Computed values

Compound & System & Method & Remark & Coverage-averaged adsorption energy at 12.9/nm², per adsorbate, negative when stable [eV] \\
\hline
tetragonal WSi₂(112) slab with Si termination and a CO adsorbate layer & periodic surface cell of 1.24 square nanometres & RPBE//rev-vdW-DF2 & not checked against measurements; at best metastable in rev-vdW-DF2; a forced packing, past saturation & 0.24 \\